First-principles data

When FeNi6 [R-3] is calculated with PBEsol, the lowest ω_opt(Γ) (< 0 if imaginary) is 188.6 cm⁻¹.
When Pt4Cu5 [I4/mmm] is calculated with r2SCAN, the electronic density of states near the Fermi level (within about 0.2 eV) is 0.692 states/eV per atom.
When TiV₂SnO [Cmcm] is calculated with r2SCAN, the cell volume per atom is 14 Å³/atom.
When a (10-10) film of Li3YAs2 (about 11 Å thick (on the ordered crystal's own axes), with Na for the outermost Li) is calculated with PBEsol (remark: doubtful: the gap is so narrow that the bands may be crossed or inverted), the calculated smallest direct gap is 0.065 eV.